Simulation summary

r2SCAN gives Zr2Rh3Pt3 [No. 47] a states at the Fermi level per eV per atom of its element (Zr 4d) of 0.19, a states at the Fermi level per eV per atom of its element (Rh 4d) of 1.05 and a states at the Fermi level per eV per atom of its element (Pt 5d) of 0.61.